Calculated properties

DFT-HSE06 gives V5Se4(110) surface (I4/m, No. 87) (19.5 Å thick) a calculated band gap of 0.0 eV.

DFT (LDA) gives Sc8C3N (R-3m, No. 166) a density of states within about 0.4 eV of the Fermi level of 0.764 states/eV per atom.

DFT-r2SCAN gives Ag4Zn4AlGa3Te12 (P1, No. 1) a formation energy of -0.4 eV per atom.

mTASK gives Ca2Bi2Se5 (P-3m1, No. 164) a calculated widest gap near the Fermi level of 1.997 eV and a calculated gap between filled and empty levels of 1.997 eV.

PET-OMat-S (machine-learned potential) predicts that S-site Cl (ClS) (next to 1 Cu, 1 Hf and 2 Sc) in ScCuHfS4 (Imma, No. 74) (sublattice concentration 1/16) has a substitution energy of -0.4 eV.

DFT (LDA) predicts that the (110) surface of WPt3Cu2 (P4/mmm) (3.9 Å film) has a surface energy of 2.9 J/m².

rVV10 predicts that a neutral missing Bi atom (VBi) (next to 6 Te) in Bi2Sb4S2Te7 (P3m1, No. 156) (45-site supercell, all Δμ = 0 relative to the elemental phases) has a formation energy of 2.2 eV.

DFT-r2SCAN gives Mn2Ni3Si (P6_3/mmc, No. 194) a lattice constant a of 4.776 Å and a lattice constant c of 7.291 Å.

DFT-r2SCAN gives Mn substituting for Ni (site 3 of 4) in Ni4In3Bi3 (Pm) (25% Mn) a density of states within about 0.4 eV of the Fermi level of 0.551 states/eV per atom, a spin polarisation near the Fermi level of -10.41 %, a net spin moment of the cell of 3.969 μB and a largest spin moment on one atom of 3.753 μB.

DFT-PBEsol predicts that a neutral O vacancy (site 3 of 7) in Al2GeSiO7 (Cc) (44-atom cell, from the pure elements) has a formation energy of 6.3 eV.

DFT-PBEsol gives VTa2NbC4(11-20) surface (R-3m, No. 166) (6.2 Å thick) a density of states within about 0.2 eV of the Fermi level of 0.487 states/eV per atom.

r2SCAN+SOC predicts that Pt5Zn(110) surface (P4/mmm, No. 123) (9.7 Å thick) has a surface energy of 2.0 J/m².